Computed values

Calculations on the band of the O-H stretch of OH bonded to Hf (the 2nd highest in wavenumber of 3 such; one mode per cell) at the reacting site before the step Hf-O-H* + InMe3 → Hf-O-InMe2* + CH4 (earlier: HfCl4 binds at O-H and loses Cl as HCl, then H2O replaces the grafted group's Cl with OH, releasing HCl (three times)) on α-cristobalite SiO2(101) with 4.9 single silanols per nm² (1.6 nm² cell) with rev-vdW-DF2 (remark: not checked against measurements) yield an infrared intensity (per cell, field normal to the surface) of 0.6 km/mol. With r2SCAN+rVV10, we obtain for the band of the symmetric Si-H stretch of SiH3 bonded to Ge (2 modes per cell) at the reacting site after the step Si2H6(g) → SiH3* + SiH3* (at neighbouring atoms of two dimers in one row (bare Ge and bare Ge)) on otherwise H-passivated Si(001)-(2×1) surface (2.4 nm² cell) (remark: not checked against measurements; the product may have lower forms) an infrared intensity (per cell, field normal to the surface) of 37 km/mol.